When the etch step (*Ge)2(*GeH)SiH + HCl(g) → (*Ge)(*GeH)SiHCl + *GeH (HCl breaking the Si-Ge back bond) on Si0.5Ge0.5(100)-(2×1), with one H on each dimer atom (at the Si that starts bonded to H at 1.49, Ge at 2.38, Ge at 2.39 and Ge at 2.45 Å, whose 2.38 Å bond breaks, 1.22 nm² cell) is calculated with RPBE//r2SCAN+rVV10 (remark: not checked against measurements; one random arrangement of the alloy), the adsorption energy of the pre-reaction complex (negative if exothermic) is 0.14 eV, the reaction energy from separated reactants to product is 0.42 eV and the energy of reaction from isolated reactants to product at the most favorable site sampled is 0.22 eV. When the reaction Ge-O-H* + LaCp3 → Ge-O-La(C5H5)2* + CpH (next cycle's ligand exchange; following O-H* + GeCl4 → O-GeCl3* + HCl and then O-GeCl3* + H2O → O-GeCl2(OH)* + HCl and then O-GeCl2(OH)* + H2O → O-GeCl(OH)2* + HCl and then O-GeCl(OH)2* + H2O → O-Ge(OH)3* + HCl; the grafted Ge is bonded to one O of the surface) on SiO$_2$(101) (α-cristobalite, 4.9 single silanols/nm²) (cell area 1.63 nm²) is calculated with r2SCAN+rVV10 (remark: not checked against measurements), the energy of adsorption of the unreacted species (exothermic taken as negative) is -1.47 eV, the reaction energy after byproduct desorption, relative to the separated reactants is -0.46 eV, the energy of reaction ΔE$_r$ at the most favourable site studied (reactants and products both separated) is -0.91 eV, the energy of reaction with all products still adsorbed, relative to the isolated reactants is -1.22 eV and the energy required to desorb the gaseous product is 0.76 eV. When the reaction Si-H* + Fe(iPr-amd)2 → Si-Fe(iPr-amd)* + HiPr-amd (ligand exchange on a hydrogen-ended surface; iPr-amd = N,N'-diisopropylacetamidinato) on H-saturated Si(100)-(2×1) dimer surface, one H per dimer atom (1.18 nm² supercell) is calculated with rev-vdW-DF2//r2SCAN+rVV10 (remark: not checked against measurements), the precursor-state adsorption energy before reaction (negative = bound) is -0.81 eV, the net reaction energy including product desorption, from separated reactants to separated products is 0.44 eV, the energy of reaction from isolated reactants to isolated products, at the best site identified is 0.25 eV, the E(adsorbed products) − E(separated reactants), before desorption is -0.97 eV and the ΔE$_{des}$ of the gaseous product is 1.41 eV. We ran rev-vdW-DF2//r2SCAN+rVV10 on the etch step *TiF + HF(g) → *TiF-F + H (on 1 O) (HF splitting its H-F bond) on fluorinated anatase TiO$_2$(001) slab, terminal F density 4.7 nm⁻² (1.28 nm² supercell) (remark: not checked against measurements) and found that its adsorption energy of the unreacted molecule (negative = exothermic) is -0.46 eV and its reaction energy from the separated reactants to the product is -0.82 eV.